DFT results

Calculations on FeCaSi<sub>2</sub>O<sub>6</sub> (C2/c) with BEEF-vdW, Reuss's bound, as under hydrostatic pressure yield a compression modulus of 92 GPa. When FeCaSi2O6 (C2/c) is measured, the bulk modulus is 120 GPa (hedenbergite, single crystal, 298 K, adiabatic).